Computed values

Crystal, Space group, Method, Formation energy [eV per atom]
K2Sn2PSb, P3m1, PET-MAD-S 1.6 (machine-learned potential), -0.43